rev-vdW-DF2 gives the band of the symmetric Ga-N stretch of NH bonded to three Ga (7 modes per cell) on saturated GaN(10-10) with one Ga–OH bond per topmost Ga and one N–H bond per topmost N (1.0 nm² surface cell) (remark: not checked against measurements; less sure, as it couples to atoms that were held) an IIR per cell (E ⊥ surface) of 52 km/mol.